DFT results

Ga2Al4PAs5 (space group Cm) was studied in WC (remark: doubtful: it includes the strain energy of another functional's geometry), where its heat of formation equals -0.41 eV per atom.

Within LDA, SbBa3 (space group Fm-3m) is found to have a D(E) averaged from about 0.2 eV below to about 0.2 eV above EF of 1.523 states/eV per atom and an average electron speed at the Fermi level of 3.112 10⁵ m/s.